Compound; Space group; System; Method; Seebeck coefficient at 300 K and a carrier concentration of 1e+18 cm⁻³ [μV K⁻¹]; Seebeck coefficient at 300 K and a carrier concentration of 1e+19 cm⁻³ [μV K⁻¹]; Seebeck coefficient at 300 K and a carrier concentration of 1e+20 cm⁻³ [μV K⁻¹]; Seebeck coefficient at 300 K and a carrier concentration of 1e+21 cm⁻³ [μV K⁻¹]
ordered MgTe0.5Se0.5; I-42d; p-type carriers; HSE06 + SOC; 540; 347; 189; 79